Calculated properties

| Formula | Space group | Case | Theory | Ionization potential [eV] |
|---|---|---|---|---|
| (010) Al2GaAs3 surface | Imm2, No. 44 | 12.1 Å thin film | DFT (PBEsol) | 5.19 |
| (11-20) SnPb2S2Se surface | P3m1, No. 156 | 8.5 Å thin film | HSEsol | 4.87 |
| Hf3S5Se | R3, No. 146 | sheet, 2L | DFT (r2SCAN) | 6.53 |
| (001) lithium aluminate surface | P4_12_12, No. 92 | 4.7 Å thin film | revTPSS | 6.07 |